Simulation summary

Calculations on one CO molecule in amorphous SiO2 of low density (at one cell's bottleneck, in a ring of 8 Si and 8 O atoms, centred 2.76 Å from the nearest atom of the undisturbed glass, closest contact C to O 2.85 Å, at the transition state) with r²SCAN+rVV10 (remark: the glass is a bond-switching model) yield a Bader charge of the molecule of 0.00 e, a bond length in the molecule of 1.135 Å, a largest displacement of an atom of the glass of 0.11 Å and a strain energy of the glass of 0.02 eV.